First-principles data

Task: estimate the r2SCAN result for BaPtCuSb₂ (P4/nmm).
Answer: unscreened plasma energy of free electrons 3.96 eV, least unscreened plasma energy over polarisations 2.57 eV, lowest plasmon 12.46 eV, sunlight absorbed by an opaque piece 49 %, daylight through a 10 nm film 43 % and width of hyperbolic range 0.00 eV

Q: What does r2SCAN give for Nb₂Co₃Ge (P6₃/mmc)?
A: The unscreened plasma energy of free electrons is 3.07 eV, the least unscreened plasma energy over polarisations is 2.46 eV, the lowest plasmon is 20.27 eV, the plasmonic quality −ε1/ε2 at 633 nm is 0.02, the sunlight absorbed by an opaque piece is 40 % and the daylight through a 10 nm film is 19 %.

Q: What does r2SCAN give for TbGa2 (P6/mmm)?
A: The unscreened plasma energy of free electrons is 4.83 eV, the least unscreened plasma energy over polarisations is 4.28 eV, the lowest plasmon is 14.18 eV, the sunlight absorbed by an opaque piece is 50 %, the daylight through a 10 nm film is 28 % and the width of hyperbolic range is 0.00 eV.

Task: estimate the r2SCAN result for Mg₃Ag₂Zn₄ (C2/m).
Answer: unscreened plasma energy of free electrons 6.16 eV, least unscreened plasma energy over polarisations 4.47 eV, lowest plasmon 10.88 eV, plasmonic quality −ε1/ε2 at 633 nm 0.67, sunlight absorbed by an opaque piece 25 % and daylight through a 10 nm film 14 %

Task: estimate the r2SCAN result for Pd8Ge2As (Immm).
Answer: unscreened plasma energy of free electrons 3.64 eV, least unscreened plasma energy over polarisations 3.37 eV, plasmonic quality −ε1/ε2 at 633 nm 0.40, sunlight absorbed by an opaque piece 38 %, daylight through a 10 nm film 25 % and width of hyperbolic range 0.00 eV

Task: estimate the r2SCAN result for ScCoNiP₂ (I4̄m2).
Answer: unscreened plasma energy of free electrons 2.12 eV, least unscreened plasma energy over polarisations 1.82 eV, lowest plasmon 19.66 eV, plasmonic quality −ε1/ε2 at 633 nm 0.03, sunlight absorbed by an opaque piece 44 % and daylight through a 10 nm film 26 %

Q: What does r2SCAN give for Sc3Cu2Al4 (C2/m)?
A: The unscreened plasma energy of free electrons is 3.91 eV, the least unscreened plasma energy over polarisations is 3.39 eV, the lowest plasmon is 14.45 eV, the plasmonic quality −ε1/ε2 at 633 nm is 0.27, the sunlight absorbed by an opaque piece is 43 % and the daylight through a 10 nm film is 38 %.

Q: What does r2SCAN give for La2GeN (Cmcm)?
A: The unscreened plasma energy of free electrons is 2.19 eV, the least unscreened plasma energy over polarisations is 1.40 eV, the lowest plasmon is 11.53 eV, the sunlight absorbed by an opaque piece is 58 %, the daylight through a 10 nm film is 40 % and the width of hyperbolic range is 0.00 eV.

Q: What does r2SCAN give for Er₃Pd₂₀P₆ (Fm3̄m)?
A: The unscreened plasma energy of free electrons is 2.82 eV, the lowest plasmon is 16.75 eV, the plasmonic quality −ε1/ε2 at 633 nm is 0.17, the sunlight absorbed by an opaque piece is 45 %, the daylight through a 10 nm film is 35 % and the mean interband ε2 from 800 to 2500 nm is 37.

Q: What does r2SCAN give for Zr₂Nb₃Ru (P6₃/mmc)?
A: The unscreened plasma energy of free electrons is 3.25 eV, the least unscreened plasma energy over polarisations is 2.95 eV, the lowest plasmon is 18.33 eV, the plasmonic quality −ε1/ε2 at 633 nm is 0.30, the sunlight absorbed by an opaque piece is 36 % and the daylight through a 10 nm film is 18 %.

Q: What does r2SCAN+rVV10 give for Ag5Te2Se2 (C2/m)?
A: The unscreened plasma energy of free electrons is 2.44 eV, the least unscreened plasma energy over polarisations is 1.29 eV, the lowest plasmon is 12.75 eV, the sunlight absorbed by an opaque piece is 61 %, the daylight through a 10 nm film is 41 % and the width of hyperbolic range is 0.00 eV.

Q: What does r2SCAN+rVV10 give for SrSeBr (Cmce)?
A: The unscreened plasma energy of free electrons is 3.76 eV, the least unscreened plasma energy over polarisations is 0.03 eV, the lowest plasmon is 3.27 eV, the interband onset is 0.87 eV, the width of clear window above plasmon is 1.17 eV and the sunlight absorbed by an opaque piece is 64 %.

Task: estimate the r2SCAN result for HfZr₅C₅ (C2/m).
Answer: unscreened plasma energy of free electrons 3.19 eV, least unscreened plasma energy over polarisations 2.84 eV, sunlight absorbed by an opaque piece 51 %, daylight through a 10 nm film 32 % and mean interband ε2 from 800 to 2500 nm 21

Q: What does r2SCAN give for Mg₄Ag (I4/mmm)?
A: The unscreened plasma energy of free electrons is 7.16 eV, the least unscreened plasma energy over polarisations is 7.10 eV, the lowest plasmon is 10.13 eV, the plasmonic quality −ε1/ε2 at 633 nm is 1.9, the sunlight absorbed by an opaque piece is 15 % and the daylight through a 10 nm film is 20 %.

Task: estimate the r2SCAN result for LiTbCu₂P₂ (P3̄m1).
Answer: unscreened plasma energy of free electrons 1.99 eV, least unscreened plasma energy over polarisations 1.90 eV, lowest plasmon 16.88 eV, sunlight absorbed by an opaque piece 56 %, daylight through a 10 nm film 31 % and width of hyperbolic range 0.00 eV

Q: What does r2SCAN give for Mg₃AgGa₄ (Immm)?
A: The unscreened plasma energy of free electrons is 7.39 eV, the least unscreened plasma energy over polarisations is 5.10 eV, the lowest plasmon is 12.45 eV, the plasmonic quality −ε1/ε2 at 633 nm is 0.79, the sunlight absorbed by an opaque piece is 20 % and the daylight through a 10 nm film is 16 %.

Q: What does r2SCAN give for SrAg2AlSi (Imm2)?
A: The unscreened plasma energy of free electrons is 4.71 eV, the least unscreened plasma energy over polarisations is 3.90 eV, the lowest plasmon is 11.75 eV, the sunlight absorbed by an opaque piece is 48 %, the daylight through a 10 nm film is 27 % and the width of hyperbolic range is 0.08 eV.

Q: What does r2SCAN+rVV10 give for InMoS₂ (P6₃/mmc)?
A: The unscreened plasma energy of free electrons is 5.60 eV, the least unscreened plasma energy over polarisations is 3.83 eV, the lowest plasmon is 9.23 eV, the sunlight absorbed by an opaque piece is 50 %, the daylight through a 10 nm film is 44 % and the width of hyperbolic range is 0.00 eV.

Task: estimate the r2SCAN result for BaIn₄F₁₂ (Im3̄m).
Answer: unscreened plasma energy of free electrons 2.30 eV, lowest plasmon 2.22 eV, width of clear window above plasmon 5.25 eV, plasmonic quality −ε1/ε2 at 633 nm 4.4, sunlight absorbed by an opaque piece 36 % and daylight through a 10 nm film 99 %

Q: What does r2SCAN give for Ba₆Ag₅Zn (Cmmm)?
A: The unscreened plasma energy of free electrons is 3.65 eV, the least unscreened plasma energy over polarisations is 3.50 eV, the lowest plasmon is 6.64 eV, the sunlight absorbed by an opaque piece is 48 %, the daylight through a 10 nm film is 46 % and the width of hyperbolic range is 0.00 eV.

Task: estimate the r2SCAN result for Cu₄Au₃Ga (Immm).
Answer: unscreened plasma energy of free electrons 6.47 eV, least unscreened plasma energy over polarisations 5.54 eV, plasmonic quality −ε1/ε2 at 633 nm 1.4, sunlight absorbed by an opaque piece 23 %, daylight through a 10 nm film 37 % and width of hyperbolic range 0.00 eV

Q: What does r2SCAN give for Mg₃VIr₄ (P4/mmm)?
A: The unscreened plasma energy of free electrons is 4.90 eV, the least unscreened plasma energy over polarisations is 4.54 eV, the lowest plasmon is 16.67 eV, the sunlight absorbed by an opaque piece is 41 %, the daylight through a 10 nm film is 14 % and the width of hyperbolic range is 0.00 eV.

Task: estimate the r2SCAN result for VMnRu (I4mm).
Answer: unscreened plasma energy of free electrons 3.18 eV, least unscreened plasma energy over polarisations 2.28 eV, lowest plasmon 11.70 eV, sunlight absorbed by an opaque piece 40 %, daylight through a 10 nm film 12 % and width of hyperbolic range 0.00 eV

Q: What does r2SCAN give for Nb2SnC MAX phase (P63/mmc)?
A: The unscreened plasma energy of free electrons is 5.50 eV, the least unscreened plasma energy over polarisations is 4.25 eV, the lowest plasmon is 18.49 eV, the plasmonic quality −ε1/ε2 at 633 nm is 0.18, the sunlight absorbed by an opaque piece is 40 % and the daylight through a 10 nm film is 31 %.

Task: estimate the r2SCAN result for Fe3Rh4Zn (R-3m).
Answer: unscreened plasma energy of free electrons 4.51 eV, least unscreened plasma energy over polarisations 4.42 eV, sunlight absorbed by an opaque piece 41 %, daylight through a 10 nm film 14 %, width of hyperbolic range 0.00 eV and mean interband ε2 from 800 to 2500 nm 24

Task: estimate the r2SCAN+rVV10 result for La2IrCl (R-3m).
Answer: unscreened plasma energy of free electrons 2.44 eV, least unscreened plasma energy over polarisations 0.96 eV, lowest plasmon 11.34 eV, sunlight absorbed by an opaque piece 60 %, daylight through a 10 nm film 66 % and width of hyperbolic range 0.00 eV

Q: What does r2SCAN give for La₂ZnGa (P4/mmm)?
A: The unscreened plasma energy of free electrons is 3.23 eV, the least unscreened plasma energy over polarisations is 2.96 eV, the lowest plasmon is 12.25 eV, the plasmonic quality −ε1/ε2 at 633 nm is 0.20, the sunlight absorbed by an opaque piece is 38 % and the daylight through a 10 nm film is 20 %.

Q: What does r2SCAN give for DyPdSn (Pnma)?
A: The unscreened plasma energy of free electrons is 3.82 eV, the least unscreened plasma energy over polarisations is 3.54 eV, the lowest plasmon is 13.82 eV, the sunlight absorbed by an opaque piece is 50 %, the daylight through a 10 nm film is 37 % and the width of hyperbolic range is 0.00 eV.

Task: estimate the r2SCAN result for ordered Sc₃SiSe₀.₅S₁.₅ (C2/m).
Answer: unscreened plasma energy of free electrons 3.85 eV, least unscreened plasma energy over polarisations 3.41 eV, lowest plasmon 18.05 eV, sunlight absorbed by an opaque piece 56 %, daylight through a 10 nm film 39 % and width of hyperbolic range 0.00 eV

Q: What does r2SCAN give for Ti₁₀Ge₃As₃ (P6̄2m)?
A: The unscreened plasma energy of free electrons is 2.45 eV, the least unscreened plasma energy over polarisations is 1.73 eV, the lowest plasmon is 19.17 eV, the sunlight absorbed by an opaque piece is 46 %, the daylight through a 10 nm film is 26 % and the width of hyperbolic range is 0.00 eV.

Q: What does r2SCAN+rVV10 give for Ba₆Sb₃O₂ (I4/mmm)?
A: The unscreened plasma energy of free electrons is 1.56 eV, the least unscreened plasma energy over polarisations is 0.25 eV, the lowest plasmon is 0.98 eV, the width of clear window above plasmon is 0.87 eV, the sunlight absorbed by an opaque piece is 76 % and the daylight through a 10 nm film is 67 %.

Q: What does r2SCAN give for YSc2RhPd2Sn3 (Amm2)?
A: The unscreened plasma energy of free electrons is 2.94 eV, the least unscreened plasma energy over polarisations is 1.32 eV, the lowest plasmon is 14.33 eV, the sunlight absorbed by an opaque piece is 48 %, the daylight through a 10 nm film is 19 % and the width of hyperbolic range is 0.44 eV.